Relaxed structures from a DFT study of Rh on Al's site in GaAlSb2 (P-4m2)

They can include metastable forms and reference structures, such as a clean host or a free molecule. Learned potentials proposed many of the starting structures, and made any amorphous part.

A periodic cell (Al11Ga12RhSb24), relaxed in r2SCAN+rVV10:
48
Lattice="-4.3383 -8.6766 -6.1288 4.3383 -8.6766 6.1288 -8.6766 4.3383 6.1288" pbc="T T T"
Ga -4.349 -8.628 -6.064
Al -6.689 -6.483 -3.03
Sb -2.164 -8.506 -1.699
Sb -2.193 -4.527 -1.7
Sb -2.165 -13 -1.506
Sb -6.52 -8.678 -1.549
Sb -6.557 -4.303 -1.494
Ga -4.302 -8.645 -0.083
Ga -4.307 -4.386 -0.079
Ga -8.649 -8.703 0.027
Ga -0.007 -13.043 0.064
Ga -8.689 -4.298 0.112
Sb -4.219 -2.189 1.442
Sb -4.347 -10.816 1.48
Sb -0.054 -10.818 1.494
Sb -8.627 -6.529 1.547
Sb -4.345 -6.52 1.506
Sb -0.019 -6.516 1.511
Sb 0.029 -2.201 1.457
Sb -0.114 -15.172 1.718
Sb -8.555 -2.171 1.743
Rh -10.845 -2.172 2.834
Al 2.118 -10.858 3.035
Al -10.828 -6.49 3.016
Al -2.106 -2.168 3.033
Al -6.483 -10.826 3.089
Al -2.207 -10.829 3.063
Al -6.475 -6.53 3.115
Al -2.184 -6.511 3.06
Al 2.151 -6.503 3.051
Al -6.294 -2.189 3.071
Sb -2.204 -8.677 4.626
Sb 2.164 -8.676 4.628
Sb -6.469 -4.341 4.62
Sb -2.167 -4.331 4.582
Sb -6.464 -0.019 4.614
Sb -6.502 -12.973 4.674
Sb -6.493 -8.696 4.684
Ga -8.716 -4.304 6.042
Ga -8.72 -0.057 6.022
Ga -0.019 -8.662 6.123
Ga -4.312 -4.339 6.148
Ga -0.015 -4.327 6.12
Ga -4.332 -8.715 6.24
Sb -0.113 -6.494 7.648
Sb -4.356 -6.496 7.693
Sb -4.326 -2.183 7.688
Al -2.217 -6.485 9.267

A periodic cell (Al11Ga12RhSb24, atomic moments summing to 1.3 μB), relaxed in r2SCAN+rVV10:
48
Lattice="-4.3383 -8.6766 -6.1288 4.3383 -8.6766 6.1288 -8.6766 4.3383 6.1288" pbc="T T T"
Al -6.483 -6.505 -3.076
Rh -2.164 -6.506 -3.058
Sb -2.171 -12.987 -1.525
Sb -6.506 -8.663 -1.521
Sb -2.176 -8.565 -1.537
Sb -2.179 -4.453 -1.533
Sb -6.508 -4.337 -1.52
Ga -4.332 -8.675 0.007
Ga -0.018 -8.673 -0.004
Ga -8.679 -4.319 0.003
Ga -4.335 -4.343 0.001
Ga -0.008 -4.342 -0.011
Sb -4.334 -10.856 1.522
Sb -0.004 -10.865 1.514
Sb -8.677 -6.494 1.518
Sb -4.354 -6.507 1.536
Sb 0.002 -6.508 1.533
Sb -4.341 -2.163 1.525
Sb -0.016 -2.152 1.515
Sb 0.085 -15.181 1.584
Sb -8.754 -2.166 1.578
Al -10.851 -6.451 3.042
Al -2.164 -10.85 3.066
Al -6.504 -10.843 3.064
Al -6.519 -6.498 3.079
Al -2.175 -6.5 3.064
Al -6.529 -2.169 3.052
Al -2.176 -2.157 3.073
Sb -6.503 -13.017 4.6
Sb -6.505 -8.678 4.603
Sb -2.165 -8.678 4.596
Sb 2.178 -8.703 4.605
Sb -6.517 -4.327 4.61
Sb -2.179 -4.334 4.603
Sb -6.511 0.003 4.599
Ga -8.666 -12.997 6.128
Ga -8.672 -8.694 6.127
Ga -4.334 -8.698 6.126
Ga 0.005 -8.684 6.121
Ga -4.348 -4.335 6.133
Ga -0.005 -4.339 6.122
Ga -4.343 0.005 6.123
Sb -4.33 -6.521 7.645
Sb 0.016 -6.513 7.643
Sb -4.338 -2.165 7.653
Al -6.504 -6.567 9.172
Al -2.158 -6.511 9.186
Al -6.508 -2.166 9.19

A periodic cell (Al11Ga12RhSb24, charge +2), relaxed in r2SCAN+rVV10:
48
Lattice="-4.3383 -8.6766 -6.1288 4.3383 -8.6766 6.1288 -8.6766 4.3383 6.1288" pbc="T T T"
Al -6.462 -6.488 -3.013
Rh -2.147 -6.508 -2.958
Sb -2.187 -8.688 -1.596
Sb -2.204 -4.345 -1.585
Sb -2.143 -13.033 -1.483
Sb -6.513 -8.681 -1.538
Sb -6.544 -4.296 -1.491
Ga -4.331 -13.01 -0.004
Ga -4.356 -8.665 -0.018
Ga -12.966 -4.354 0.016
Ga -8.739 -4.359 0.008
Ga -4.365 -4.353 -0.01
Sb -4.317 -10.841 1.503
Sb -0.008 -10.831 1.537
Sb -8.679 -6.525 1.507
Sb -4.329 -6.514 1.514
Sb -0.017 -6.526 1.525
Sb -4.389 -2.172 1.517
Sb -0.046 -2.193 1.504
Sb 0.173 -15.171 1.63
Sb -8.837 -2.161 1.588
Al -6.498 -10.825 3.037
Al -10.862 -6.572 2.998
Al -6.51 -6.494 3.043
Al -2.178 -10.821 3.076
Al -2.179 -6.506 3.076
Al -6.564 -2.185 3.093
Al -2.209 -2.178 3.061
Sb -6.512 -12.999 4.576
Sb -6.496 -8.667 4.585
Sb -2.18 -8.675 4.636
Sb -6.498 -4.354 4.61
Sb -2.159 -4.337 4.601
Sb -6.509 0.004 4.596
Sb 2.185 -8.652 4.663
Ga -0.003 -8.678 6.14
Ga -8.619 -8.644 6.139
Ga -4.37 -8.645 6.132
Ga -8.685 -4.329 6.084
Ga -4.319 -4.332 6.12
Ga -8.686 -0.045 6.084
Ga -4.341 -0.023 6.112
Sb 0.063 -6.503 7.647
Sb -4.337 -2.174 7.647
Sb -4.303 -6.495 7.656
Al -2.12 -6.513 9.184
Al -6.485 -6.445 9.152
Al -6.505 -2.169 9.171

A periodic cell (Al11Ga12RhSb24, charge -2), relaxed in r2SCAN+rVV10:
48
Lattice="-4.3383 -8.6766 -6.1288 4.3383 -8.6766 6.1288 -8.6766 4.3383 6.1288" pbc="T T T"
Al -6.48 -6.524 -3.121
Sb -2.182 -12.945 -1.561
Sb -6.473 -8.647 -1.496
Sb -2.122 -8.427 -1.526
Sb -2.18 -4.574 -1.503
Sb -6.44 -4.375 -1.54
Ga 0.001 -17.297 0.012
Ga -0.04 -13.082 0.008
Ga -4.334 -13.007 0.001
Ga -8.672 -8.658 0.001
Ga -4.26 -8.665 0.017
Ga -0.019 -8.684 0.036
Ga -8.598 -4.292 -0.009
Ga -4.29 -4.321 0.043
Ga -0.039 -4.313 0.018
Sb -4.324 -10.857 1.543
Sb 0.02 -10.898 1.507
Sb -8.657 -6.477 1.528
Sb 0.041 -6.495 1.545
Sb 0.034 -2.118 1.532
Sb 0.072 -15.182 1.586
Sb -4.349 -6.501 1.57
Sb -8.717 -2.205 1.595
Sb -4.296 -2.131 1.559
Rh -10.836 -2.153 3.009
Al -6.505 -2.153 3.031
Al 2.167 -11.012 3.081
Al -6.492 -10.866 3.088
Al -2.132 -10.878 3.066
Al -6.51 -6.514 3.114
Al -2.145 -6.498 3.064
Al 2.181 -6.507 3.091
Al -10.82 -6.345 3.087
Al -2.126 -2.132 3.091
Sb -6.481 -13.037 4.628
Sb -6.511 -8.7 4.633
Sb -2.151 -8.682 4.579
Sb 2.196 -8.749 4.576
Sb -6.525 -4.314 4.614
Sb -2.174 -4.329 4.613
Sb -6.522 -0.002 4.618
Ga -4.304 -8.768 6.14
Ga 0.023 -8.683 6.113
Ga -4.36 -4.349 6.143
Sb -4.35 -6.556 7.64
Sb -0.013 -6.514 7.645
Sb -4.325 -2.166 7.663
Al -2.186 -6.516 9.194

A periodic cell (Al11Ga12RhSb24, charge -2, atomic moments summing to 1.3 μB), relaxed in r2SCAN+rVV10:
48
Lattice="-4.3383 -8.6766 -6.1288 4.3383 -8.6766 6.1288 -8.6766 4.3383 6.1288" pbc="T T T"
Al -6.577 -6.504 -3.087
Al -2.157 -10.795 -3.036
Sb -2.16 -8.521 -1.649
Sb -2.166 -4.494 -1.648
Sb -2.181 -13.004 -1.531
Sb -6.496 -8.661 -1.518
Sb -6.496 -4.346 -1.523
Ga -0.031 -17.3 0.045
Ga -0.03 -13.079 0.044
Ga -8.668 -8.66 0.009
Ga -4.264 -8.685 -0.043
Ga -0.073 -8.7 -0.044
Ga -4.264 -4.341 -0.05
Ga -0.071 -4.322 -0.044
Ga -8.637 -4.281 0.057
Sb -0.017 -10.867 1.511
Sb -4.352 -10.849 1.522
Sb -8.658 -6.497 1.546
Sb -4.341 -6.512 1.507
Sb 0.004 -6.509 1.482
Sb -4.267 -2.163 1.498
Sb 0.039 -2.158 1.511
Sb -0.024 -15.191 1.626
Sb -8.639 -2.173 1.651
Rh -10.847 -2.167 2.916
Al -2.159 -6.503 3.037
Al -6.415 -2.16 3.048
Al -2.175 -10.86 3.064
Al 2.123 -10.892 3.097
Al -6.503 -10.849 3.099
Al -6.486 -6.518 3.096
Al 2.146 -6.502 3.054
Al -2.122 -2.142 3.059
Sb -2.18 -8.67 4.585
Sb 2.16 -8.679 4.592
Sb -6.512 -4.325 4.611
Sb -2.181 -4.331 4.588
Sb -6.51 -0.003 4.619
Sb -6.505 -13.005 4.662
Sb -6.502 -8.688 4.655
Ga -0.009 -8.668 6.118
Ga -4.347 -4.347 6.144
Ga -0.017 -4.34 6.125
Ga -4.311 -8.736 6.195
Sb -4.378 -6.515 7.675
Sb -0.078 -6.506 7.654
Sb -4.333 -2.165 7.664
Al -2.219 -6.492 9.235

A periodic cell (Al11Ga12RhSb24, charge -4), relaxed in r2SCAN+rVV10 with forces of up to 0.16 eV/Å left:
48
Lattice="-4.3383 -8.6766 -6.1288 4.3383 -8.6766 6.1288 -8.6766 4.3383 6.1288" pbc="T T T"
Al -6.431 -6.523 -3.164
Al -2.204 -10.783 -2.978
Sb -2.232 -13.027 -1.567
Sb -2.164 -8.531 -1.618
Sb -2.144 -4.481 -1.639
Sb -6.434 -4.391 -1.554
Sb -6.481 -8.63 -1.497
Ga -0.076 -13.158 0.002
Ga -0.1 -8.751 -0.021
Ga -4.24 -8.725 -0.009
Ga -8.69 -8.623 -0.004
Ga -8.59 -4.258 0.022
Ga -4.221 -4.288 -0.044
Ga -0.104 -4.23 -0.005
Sb 0.01 -6.49 1.407
Sb -0.008 -10.946 1.489
Sb -4.346 -6.49 1.481
Sb -4.339 -2.127 1.549
Sb 0.01 -2.078 1.549
Sb 0.171 -15.219 1.586
Sb -4.373 -10.894 1.56
Sb -8.716 -6.467 1.556
Sb -8.805 -2.166 1.615
Al -2.15 -10.897 3.05
Al -2.137 -6.486 2.99
Al 2.115 -6.502 3.013
Rh -10.838 -2.174 3.047
Al -6.558 -2.122 3.017
Al -6.529 -10.881 3.121
Al 2.089 -10.911 3.121
Al -6.505 -6.514 3.065
Al -2.162 -2.106 3.08
Sb -2.158 -8.66 4.518
Sb 2.111 -8.675 4.53
Sb -6.523 -8.678 4.63
Sb -6.563 -4.31 4.58
Sb -2.206 -4.329 4.581
Sb -6.556 0.021 4.62
Sb -6.515 -13.045 4.67
Ga -4.29 -8.76 6.142
Ga -0.021 -8.666 6.104
Ga 4.25 -8.588 6.127
Ga -4.394 -4.362 6.125
Ga -0.038 -4.364 6.131
Sb -4.34 -2.16 7.641
Sb -4.42 -6.54 7.658
Sb -0.042 -6.525 7.673
Al -2.232 -6.491 9.198

A periodic cell (Al11Ga12RhSb24, charge -3, atomic moments summing to 0.6 μB), relaxed in r2SCAN+rVV10:
48
Lattice="-4.3383 -8.6766 -6.1288 4.3383 -8.6766 6.1288 -8.6766 4.3383 6.1288" pbc="T T T"
Al -6.458 -6.524 -3.125
Al -2.15 -10.732 -3
Sb -2.185 -12.982 -1.55
Sb -2.134 -8.484 -1.568
Sb -2.147 -4.52 -1.567
Sb -6.463 -8.645 -1.488
Sb -6.431 -4.38 -1.534
Ga -0.028 -17.292 0.025
Ga -0.037 -13.105 0.024
Ga -4.234 -8.698 0.014
Ga -0.051 -8.707 0.017
Ga -8.667 -8.649 0.005
Ga -8.587 -4.28 0.018
Ga -4.242 -4.302 0.005
Ga -0.059 -4.271 0.009
Sb 0.022 -10.906 1.513
Sb -8.665 -6.481 1.546
Sb -4.333 -6.496 1.532
Sb 0.036 -6.486 1.496
Sb 0.103 -15.2 1.589
Sb -4.338 -10.877 1.56
Sb -8.729 -2.188 1.607
Sb -4.301 -2.131 1.56
Sb 0.041 -2.11 1.553
Al -2.134 -6.495 3.04
Rh -10.829 -2.162 3.013
Al -6.511 -2.143 3.035
Al 2.15 -10.958 3.113
Al -6.5 -10.877 3.112
Al -2.133 -10.887 3.068
Al -6.489 -6.516 3.097
Al 2.162 -6.502 3.07
Al -2.129 -2.122 3.091
Sb -6.502 -8.693 4.635
Sb -2.149 -8.674 4.564
Sb 2.176 -8.71 4.566
Sb -6.529 -4.316 4.608
Sb -2.176 -4.33 4.605
Sb -6.524 0.005 4.626
Sb -6.488 -13.045 4.655
Ga 0.014 -8.678 6.115
Ga -4.363 -4.354 6.142
Ga -0.002 -4.348 6.138
Ga -4.292 -8.768 6.152
Sb -4.366 -6.547 7.652
Sb -0.018 -6.522 7.661
Sb -4.324 -2.166 7.663
Al -2.195 -6.508 9.204

A periodic cell (Al11Ga12RhSb24, charge -1, atomic moments summing to 0.7 μB), relaxed in r2SCAN+rVV10:
48
Lattice="-4.3383 -8.6766 -6.1288 4.3383 -8.6766 6.1288 -8.6766 4.3383 6.1288" pbc="T T T"
Al -6.608 -6.496 -3.073
Sb -2.162 -8.463 -1.596
Sb -2.177 -4.545 -1.628
Sb -2.187 -12.966 -1.539
Sb -6.508 -8.657 -1.522
Sb -6.525 -4.331 -1.511
Ga -0.04 -4.355 -0.056
Ga -0.023 -17.295 0.042
Ga -0.041 -13.053 0.031
Ga -8.665 -8.66 0.023
Ga -4.296 -8.665 -0.027
Ga -0.042 -8.661 -0.023
Ga -4.3 -4.371 -0.045
Ga -8.663 -4.271 0.071
Sb -0.027 -10.852 1.502
Sb -4.348 -10.839 1.518
Sb -4.359 -6.511 1.535
Sb 0.006 -6.498 1.522
Sb -4.256 -2.174 1.479
Sb 0.019 -2.159 1.488
Sb -0.057 -15.159 1.641
Sb -8.65 -6.483 1.552
Sb -8.627 -2.141 1.673
Rh -10.857 -2.174 2.907
Al -6.389 -2.166 3.048
Al 2.134 -10.922 3.053
Al -6.495 -10.834 3.1
Al -2.178 -10.847 3.065
Al -6.495 -6.515 3.124
Al -2.171 -6.493 3.053
Al 2.157 -6.494 3.067
Al -10.842 -6.41 3.055
Al -2.126 -2.148 3.06
Sb -2.177 -8.666 4.589
Sb 2.17 -8.7 4.599
Sb -6.503 -4.317 4.621
Sb -2.182 -4.324 4.599
Sb -6.487 -0.002 4.613
Sb -6.505 -12.992 4.662
Sb -6.505 -8.688 4.671
Ga -0.005 -8.671 6.113
Ga -0.015 -4.328 6.125
Ga -4.307 -8.715 6.186
Ga -4.344 -4.328 6.152
Sb -0.078 -6.503 7.645
Sb -4.357 -6.506 7.672
Sb -4.329 -2.157 7.681
Al -2.209 -6.487 9.238

A periodic cell (Al11Ga12RhSb24, charge -1, atomic moments summing to 1.9 μB), relaxed in r2SCAN+rVV10:
48
Lattice="-4.3383 -8.6766 -6.1288 4.3383 -8.6766 6.1288 -8.6766 4.3383 6.1288" pbc="T T T"
Al -2.173 -10.841 -3.055
Al -6.468 -6.503 -3.083
Rh -2.16 -6.503 -3.025
Sb -2.178 -8.632 -1.577
Sb -2.172 -4.38 -1.572
Sb -2.168 -13.021 -1.52
Sb -6.501 -8.663 -1.525
Sb -6.5 -4.341 -1.52
Ga -0.001 -17.322 0.018
Ga 0.005 -13.054 0.021
Ga -8.678 -8.666 -0.007
Ga -4.311 -8.69 -0.009
Ga -0.043 -8.697 -0.02
Ga -8.668 -4.307 0.02
Ga -4.306 -4.328 -0.014
Ga -0.036 -4.313 -0.017
Sb -4.34 -10.858 1.526
Sb 0.002 -10.866 1.521
Sb -8.682 -6.5 1.521
Sb -4.339 -6.508 1.51
Sb -0.003 -6.505 1.494
Sb -4.348 -2.161 1.528
Sb -0.001 -2.152 1.526
Sb 0.107 -15.191 1.589
Sb -8.767 -2.168 1.583
Al -2.166 -6.503 3.049
Al 2.154 -6.505 3.05
Al -2.163 -10.854 3.068
Al 2.167 -10.851 3.071
Al -6.508 -10.848 3.076
Al -6.507 -6.502 3.062
Al -6.54 -2.163 3.052
Al -2.172 -2.153 3.067
Sb -6.506 -13.018 4.613
Sb -6.505 -8.671 4.604
Sb -2.171 -8.672 4.593
Sb 2.171 -8.672 4.604
Sb -6.521 -4.331 4.602
Sb -2.175 -4.335 4.594
Sb -6.519 0.003 4.604
Ga -4.333 -8.708 6.146
Ga -0.002 -8.678 6.125
Ga -4.347 -4.339 6.128
Ga -0.006 -4.346 6.127
Sb -4.339 -6.513 7.647
Sb -4.338 -2.165 7.649
Sb 0.009 -6.514 7.654
Al -2.168 -6.505 9.197

A periodic cell (Al11Ga12RhSb24, charge +1, atomic moments summing to 0.6 μB), relaxed in r2SCAN+rVV10:
48
Lattice="-4.3383 -8.6766 -6.1288 4.3383 -8.6766 6.1288 -8.6766 4.3383 6.1288" pbc="T T T"
Ga -4.321 -8.659 -6.101
Al -6.561 -6.489 -3.036
Sb -2.174 -8.622 -1.626
Sb -2.195 -4.416 -1.618
Sb -2.158 -13.017 -1.5
Sb -6.518 -8.678 -1.545
Sb -6.547 -4.305 -1.501
Ga -4.338 -8.656 -0.044
Ga -4.346 -4.362 -0.038
Ga -8.71 -4.325 0.048
Sb -4.33 -10.83 1.493
Sb -0.028 -10.832 1.513
Sb -8.654 -6.523 1.517
Sb -4.339 -6.514 1.51
Sb -0.02 -6.518 1.514
Sb -4.308 -2.18 1.491
Sb -0.01 -2.187 1.484
Sb 0.038 -15.173 1.659
Sb -8.702 -2.169 1.659
Al -10.842 -6.536 3.001
Al -6.491 -10.827 3.061
Al -2.189 -10.824 3.07
Al -6.497 -6.513 3.076
Al -2.183 -6.51 3.067
Rh -10.839 -2.173 3.051
Al -6.443 -2.189 3.075
Al -2.158 -2.175 3.05
Sb -6.505 -12.986 4.62
Sb -6.489 -8.683 4.631
Sb -2.191 -8.676 4.631
Sb 2.168 -8.663 4.644
Sb -6.482 -4.349 4.614
Sb -2.163 -4.337 4.592
Sb -6.49 -0.008 4.6
Ga -0.015 -8.672 6.137
Ga -8.693 -4.321 6.07
Ga -4.315 -4.335 6.134
Ga -0.004 -4.331 6.122
Ga -8.694 -0.038 6.063
Ga -4.331 -0.025 6.129
Ga -8.652 -8.677 6.153
Ga -4.35 -8.678 6.187
Sb -0.019 -6.497 7.648
Sb -4.325 -6.495 7.675
Sb -4.333 -2.178 7.667
Al -6.519 -6.478 9.156
Al -2.164 -6.498 9.223
Al -6.519 -2.168 9.172

A periodic cell (Al11Ga12RhSb24, charge -1, atomic moments summing to 0.6 μB), relaxed in r2SCAN+rVV10:
48
Lattice="-4.3383 -8.6766 -6.1288 4.3383 -8.6766 6.1288 -8.6766 4.3383 6.1288" pbc="T T T"
Rh -2.3 -6.561 -3.072
Al -6.498 -6.498 -3.095
Sb -2.216 -12.95 -1.571
Sb -6.472 -8.652 -1.517
Sb -2.059 -8.513 -1.482
Sb -2.15 -4.547 -1.533
Sb -6.512 -4.351 -1.502
Ga -0.025 -17.31 0.001
Ga -0.07 -13.016 -0.042
Ga -8.661 -8.67 0
Ga -4.266 -8.661 -0.001
Ga -8.676 -4.294 0.046
Ga -4.308 -4.35 -0.002
Ga -0.021 -4.341 0.019
Ga 0.034 -8.703 0.08
Sb 0.011 -15.128 1.503
Sb 0.003 -10.903 1.545
Sb -4.327 -10.847 1.525
Sb -8.666 -6.498 1.533
Sb -4.329 -2.168 1.531
Sb 0.002 -2.127 1.519
Sb -4.349 -6.506 1.553
Sb 0.024 -6.508 1.564
Sb -8.804 -2.196 1.682
Al 2.169 -10.979 3.08
Al -2.164 -10.864 3.085
Al -6.495 -10.845 3.08
Al -6.509 -6.512 3.103
Al -2.168 -6.513 3.082
Al 2.178 -6.505 3.083
Al -10.841 -6.38 3.063
Al -6.526 -2.179 3.054
Al -2.159 -2.147 3.076
Sb -6.507 -13.016 4.623
Sb -6.519 -8.688 4.633
Sb -2.193 -8.69 4.621
Sb 2.163 -8.732 4.584
Sb -6.504 -4.333 4.631
Sb -2.176 -4.333 4.606
Sb -6.508 -0.012 4.619
Ga -0.002 -8.687 6.124
Ga -4.339 -4.351 6.146
Ga -0.01 -4.337 6.134
Ga -4.353 -8.762 6.188
Sb -4.349 -6.54 7.658
Sb -0.02 -6.515 7.654
Sb -4.327 -2.17 7.662
Al -2.185 -6.515 9.211

A periodic cell (Al23Ga24RhSb48, charge -1, atomic moments summing to 0.6 μB), relaxed in r2SCAN+rVV10:
96
Lattice="8.6766 0 -12.2576 4.3383 13.0149 -6.1288 8.6766 4.3383 12.2576" pbc="T T T"
Al 10.843 6.477 -15.269
Al 10.872 10.846 -15.311
Sb 15.231 13.163 -13.979
Sb 10.845 8.676 -13.762
Sb 10.83 13.022 -13.778
Ga 13.083 13.078 -12.365
Ga 8.653 0.062 -12.191
Ga 8.649 4.282 -12.189
Ga 8.673 8.671 -12.238
Ga 13.02 8.67 -12.246
Ga 8.676 13.012 -12.238
Sb 13.038 10.889 -10.792
Sb 17.354 15.189 -10.764
Sb 8.67 6.5 -10.721
Sb 12.99 6.502 -10.711
Sb 8.667 10.848 -10.711
Sb 8.593 2.163 -10.578
Rh 10.847 2.162 -9.394
Al 6.504 6.496 -9.179
Al 10.826 6.456 -9.166
Al 15.187 10.84 -9.216
Al 10.87 10.854 -9.216
Al 15.191 15.169 -9.216
Al 6.508 10.865 -9.143
Sb 10.833 4.163 -7.8
Sb 10.85 8.668 -7.676
Sb 15.184 8.678 -7.659
Sb 10.852 13.015 -7.657
Sb 15.2 13.004 -7.659
Sb 6.494 4.331 -7.64
Sb 6.504 8.67 -7.634
Sb 6.503 13.036 -7.584
Ga 8.727 4.339 -6.195
Ga 12.941 4.324 -6.204
Ga 4.335 4.342 -6.114
Ga 4.332 8.669 -6.109
Ga 8.687 8.663 -6.127
Ga 13.007 8.671 -6.14
Ga 8.701 13.047 -6.079
Ga 13.03 13.008 -6.143
Ga 17.36 13.005 -6.119
Sb 4.333 2.175 -4.586
Sb 8.689 2.188 -4.637
Sb 4.328 6.505 -4.572
Sb 8.671 6.484 -4.612
Sb 13.01 6.495 -4.637
Sb 8.689 10.834 -4.616
Sb 13.019 10.846 -4.61
Sb 17.36 10.842 -4.58
Sb 4.351 10.854 -4.605
Sb 13.105 15.188 -4.628
Sb 17.388 15.185 -4.601
Al 6.527 2.162 -3.072
Al 10.849 6.502 -3.087
Al 15.164 6.496 -3.073
Al 10.849 10.849 -3.069
Al 15.181 10.829 -3.053
Al 6.524 10.869 -3.072
Al 15.234 15.181 -3.055
Al 2.17 2.163 -3.028
Al 6.508 6.489 -3.041
Al 10.99 15.178 -3.048
Sb 6.474 4.305 -1.484
Sb 10.844 4.33 -1.546
Sb 15.187 4.336 -1.519
Sb 6.501 8.685 -1.526
Sb 10.834 8.674 -1.539
Sb 15.177 8.656 -1.51
Sb 10.882 13.012 -1.513
Sb 15.188 13.01 -1.515
Sb 2.159 4.308 -1.45
Ga 8.644 13.044 -0.081
Ga 8.683 4.34 -0.015
Ga 13.008 4.329 -0.014
Ga 8.669 8.678 -0.009
Ga 12.993 8.675 -0.011
Ga 13.027 13.011 0.024
Ga 4.314 4.26 0.115
Sb 8.642 6.512 1.518
Sb 12.919 6.505 1.502
Sb 13.016 10.839 1.534
Sb 8.669 10.873 1.487
Sb 13.023 15.189 1.553
Sb 4.424 2.092 1.709
Al 6.487 6.491 3.071
Al 10.791 6.502 3.069
Al 15.048 6.509 3.061
Al 10.832 10.845 3.051
Al 10.828 15.18 3.062
Sb 6.509 4.33 4.621
Sb 10.842 4.339 4.622
Sb 10.835 8.68 4.609
Sb 10.847 13.01 4.608
Ga 8.672 4.337 6.147
Ga 8.67 8.675 6.139
Sb 8.682 6.512 7.672

A periodic cell (Al23Ga24RhSb48, charge +1, atomic moments summing to 0.6 μB), relaxed in r2SCAN+rVV10:
96
Lattice="8.6766 0 -12.2576 4.3383 13.0149 -6.1288 8.6766 4.3383 12.2576" pbc="T T T"
Sb 15.204 13.072 -13.89
Sb 10.84 8.679 -13.785
Sb 10.834 13.013 -13.786
Ga 13.007 8.677 -12.27
Ga 13.022 13.062 -12.312
Ga 8.696 4.337 -12.236
Sb 13.036 10.863 -10.779
Sb 8.659 6.529 -10.75
Sb 13.011 6.5 -10.729
Sb 8.674 10.854 -10.738
Sb 17.359 15.2 -10.743
Sb 8.828 2.183 -10.633
Al 6.551 2.177 -9.169
Rh 10.903 2.198 -9.153
Al 10.823 6.513 -9.219
Al 15.182 10.85 -9.211
Al 10.857 10.852 -9.229
Al 15.189 15.178 -9.204
Sb 10.763 4.297 -7.707
Sb 6.503 8.678 -7.656
Sb 10.85 8.676 -7.673
Sb 15.181 8.679 -7.674
Sb 6.515 13.008 -7.666
Sb 10.871 13.009 -7.675
Sb 15.19 13.013 -7.662
Sb 6.476 4.352 -7.649
Ga 12.975 4.316 -6.181
Ga 13.017 8.674 -6.15
Ga 8.691 12.984 -6.165
Ga 8.623 4.362 -6.121
Ga 8.677 8.67 -6.145
Ga 13.028 13.005 -6.137
Ga 17.352 13.014 -6.132
Sb 4.327 2.183 -4.615
Sb 8.681 2.185 -4.623
Sb 4.329 6.518 -4.605
Sb 8.664 6.514 -4.595
Sb 12.996 6.5 -4.638
Sb 4.337 10.846 -4.607
Sb 8.69 10.834 -4.622
Sb 13.026 10.835 -4.611
Sb 17.351 10.847 -4.614
Sb 12.978 15.182 -4.624
Sb 17.337 15.185 -4.609
Al 6.498 2.168 -3.078
Al 6.483 6.497 -3.052
Al 10.847 6.492 -3.076
Al 15.17 6.487 -3.084
Al 6.515 10.83 -3.089
Al 10.856 10.83 -3.076
Al 15.197 10.829 -3.059
Al 19.512 10.851 -3.069
Al 10.807 15.17 -3.061
Al 15.156 15.183 -3.076
Al 19.514 15.184 -3.074
Sb 2.157 4.335 -1.537
Sb 6.481 4.314 -1.502
Sb 10.851 4.33 -1.528
Sb 15.214 4.353 -1.496
Sb 15.189 8.649 -1.513
Sb 6.508 8.669 -1.515
Sb 10.853 8.664 -1.533
Sb 10.857 13.002 -1.532
Sb 15.174 13.015 -1.537
Ga 0.052 0.019 0.037
Ga 4.283 4.321 0.027
Ga 8.676 4.335 -0.012
Ga 13.027 4.336 -0.003
Ga 8.687 8.668 -0.009
Ga 13.019 8.672 -0.004
Ga 8.687 13.044 -0.031
Ga 13.022 13.012 -0.001
Ga 17.342 13.036 -0.022
Sb 4.234 2.094 1.539
Sb 8.695 6.504 1.517
Sb 13.057 6.51 1.518
Sb 13.006 10.848 1.515
Sb 8.663 10.859 1.49
Sb 13.009 15.185 1.516
Al 10.834 10.86 3.043
Al 6.518 6.502 3.052
Al 10.872 6.503 3.059
Al 15.171 10.85 3.056
Al 10.857 15.197 3.072
Al 15.178 15.177 3.055
Sb 6.485 4.331 4.589
Sb 10.835 4.336 4.598
Sb 10.824 8.684 4.584
Sb 10.839 13.021 4.598
Ga 8.666 4.334 6.12
Ga 12.998 4.345 6.129
Ga 8.667 8.677 6.116
Ga 12.977 8.692 6.124
Ga 13.009 13.014 6.117
Sb 8.664 6.51 7.639
Al 10.833 6.499 9.183
